First-principles data

amorphous Ga-Zn-O with Ga:Zn = 1:1, O atom (bonded to 2 Ga and 1 Zn at 1.80 to 1.95 Å), defect-free quenched configuration #6 by HSE06 on r²SCAN geometries (remark: such values missed their lab check; a learned potential made the glass) -> oxygen-17 quadrupolar coupling C_Q 5.23 MHz
amorphous Ga-Zn oxide (Ga:Zn = 2:1), O atom (bonded to 3 Ga at 1.88 to 1.93 Å), defect-free, quenched sample 5 by r2SCAN (remark: such values missed their lab check; a learned potential made the glass) -> oxygen-17 quadrupolar coupling C_Q 6.26 MHz, quadrupole asymmetry parameter η 0.23